Within DFT-PBEsol, N on Se's site in 2H-WSe2 (P63/mmc) (2H polytype, at the measured lattice, charge -1, C3v symmetry, local vibrational mode: the highest of 3, 2-fold degenerate) is found to have a harmonic frequency of 573 cm-1.
Within HSE06 ΔSCF on r²SCAN+rVV10 geometries, a surface O atom (bonded to Ge, and to Si of the adsorbate; level with the adsorbate-free surface's top heavy atom) beside the adsorbed product of the step O-H* + Si2Cl6 → O-Si(SiCl3)Cl2* + HCl (SiCl3 = trichlorosilyl) on Ge(100)-(2×1), with one OH and one H on each dimer, and every OH on the same side of the row (coverage 0.78 per nm²) (remark: its lab check passed, but had no case like this; the product may have lower forms) is found to have an O 1s binding energy (referenced to the vacuum level of the adsorbate-free surface, calibrated to one measured line) of 536.06 eV.
Within PBE0-D3(BJ)/SMD//B3LYP-D4 with no outer waters, the aqueous conversion of [Cr(C4H3O6)(H2O)3] (octahedral, quartet, ligand bound by 1 alcohol O and 2 carboxyl O, protonated at alcohol O) to [Cr(C4H4O6)(OH)(H2O)3] (octahedral, quartet, ligand bound by 1 alcohol O and 1 carboxyl O, protonated at alcohol O and carboxyl O) (balanced by liquid water; ligand, in any protonation state: L-tartrate) (remark: not checked against measurements) is found to have a standard Gibbs free energy change at 25 °C of 35.1 kJ/mol.
Within DFT-HSE06, the Te_Si–Sn_Si complex in silicon (charge +1, spin 1/2, about C3v symmetry, nucleus: Si with 3 Si at 2.33 to 2.34 Å and 1 Te at 2.63 Å, with the most spin, mean of 3 alike) (remark: probably depends on the cell's size; the isotropic part lacks core polarization) is found to have a Si-29 contact hyperfine constant of -12.4 MHz and a ²⁹Si anisotropic hyperfine parameter b (with A∥ = a + 2b) of -10.2 MHz.
Within DFT-r2SCAN, the recoil ejection of Br from the surface of reconstructed clean m-HfO2(001) surface, subsequently with O exchanged for 2 Br (0.9 per nm²) (1.06 nm² slab at 0 K, outermost Br launched along the outward normal, 1 bond to substrate Hf) (remark: not checked against measurements) is found to have a vertical dissociation energy for removing a neutral bromine atom at fixed geometry of 5.09 eV.
the reaction HfCp2N* → HfCp2* + N* on Hf/N-terminated HfN(100) was studied in optB88-vdW//rev-vdW-DF2 (remark: this method puts whole depositions too far uphill; an adsorbate's ring lies on the surface, and has nearly left its metal), where its reaction energy with each species adsorbed separately equals 2.31 eV.
Within r²SCAN+rVV10, wurtzite Al0.67Sc0.33N(0001) grown on Pt(111) and capped with Pd(111), under short-circuit conditions (8 cation planes thick, ordered alloy with zigzag chains of the rarer cation, fcc Pt and fcc Pd strained to fit the film, abrupt single-domain model, polarized toward the top interface, at the interface that the polarization points toward) (remark: not checked against measurements) is found to have an interplanar distance from the film's interfacial cation layer to the nearest electrode plane of 2.28 Å, a buckling Δz of the first electrode plane of 0.29 Å, an areal charge density σ of the nearer electrode half from Bader analysis of -4.92 e/nm², an average net charge on the film's outermost nitrogen atoms from Bader analysis of -2.17 e and a largest outward offset of the film's N from its terminal cation layer of -0.44 Å.
the aqueous reaction HF + Si(OH)3(SiF3) → SiF4 + SiH(OH)3 (undissociated molecules at 1 mol/L in pure water, no explicit solvent) was studied in PBE0-D3(BJ)/SMD//B3LYP-D4 (remark: checked against only a few measurements; the continuum hydrates HF too weakly), where its ΔG_rxn at 25 °C equals -128.7 kJ/mol.
Within transition-state theory with Eckart tunneling on PW6B95-D3(BJ)//ωB97X-D3(BJ), the insertion MoBr4(g) + SiF2(g) → Mo(SiBrF2)Br3(g) (remark: the same calculation in ωB97M-V missed its lab check on rates; in ωB97M-V at 300 °C it's limited by collisions, so only an upper bound; a lower saddle may exist; overstated, as the saddle lies below the reactants; may be far slower at low pressure) is found to have a log10 rate constant (cm3 molecule-1 s-1, 100 °C, high-P limit) of -9.5, a log10 rate constant (cm3 molecule-1 s-1, 200 °C, high-P limit) of -9.5, a log10 rate constant (cm3 molecule-1 s-1, 300 °C, high-P limit) of -9.5 and a log10 rate constant (cm3 molecule-1 s-1, 400 °C, high-P limit) of -9.5.
Within TASK on r²SCAN+rVV10 geometries, Te-doped 2H-WS2 (P63/mmc) with 2.08% of S sites substituted (7.7×10²⁰ cm⁻³) (periodically doped bulk layered solid, neutral dopants, cell held at the pristine r2SCAN+rVV10 size and shape, no spin-orbit interaction) (remark: not checked against measurements) is found to have a VBM energy of the doped crystal relative to the pristine VBM, after alignment at the host cores of 0.010 eV, a VBM spectral weight of 99 %, a projection of the VBM state onto Te of 0.6 %, a CBM energy of the doped crystal relative to the pristine CBM, after alignment at the host cores of -0.030 eV, a Bloch spectral weight of the CB edge of 97 % and a percentage contribution of tellurium to the conduction band minimum (CBM) of 1.9 %.
Within PW6B95-D3(BJ)//ωB97X-D3(BJ), the gas-phase protolysis MoCl2I2 + HI → MoClI3 + HCl (remark: the same calculation in ωB97M-V missed its lab check on transition metals' reaction enthalpies) is found to have a Δ_rH(298 K) of -11.3 kJ/mol.
the second intermediate in the aqueous cleavage of the Sn-O bond of SnF3-OSi(OH)3 (a cluster model of a silicate of Sn) by HF with H3O⁺ (3 further explicit waters, etchant at 1 mol/L, its parts already together, a path on which the metal first binds the new group; at this point: with the bond whole and a new group other than water on the metal) was studied in ωB97M-V/SMD//B3LYP-D4, where its Sn–O(leaving group) Wiberg bond index equals 0.35, its net atomic charge of the tin centre from intrinsic atomic orbitals equals 2.15 e and its net atomic charge of the leaving O from IAO population analysis equals -0.86 e.